Computed values

| compound | symmetry | case | functional | remark | result |
|---|---|---|---|---|---|
| Nb3TaMo4 | P4/mmm | - | WC | doubtful: it includes the strain energy of another functional's geometry | enthalpy of formation -0.14 eV atom⁻¹ |
| ScTe3 | Cmcm | - | PET-OMat-S (machine-learned potential) | doubtful: it includes the strain energy of another functional's geometry | enthalpy of formation -0.69 eV atom⁻¹ |
| CoAg2Sb8 | P-1 | in the unit cell of CoNi2Sb8 | r²SCAN | - | electronic density of states near the Fermi level (within about 0.4 eV) 0.403 states/eV per atom |
| In2Al4P3Sb3 | P3m1 | - | HSE06 | - | calculated band-gap energy 0.28 eV |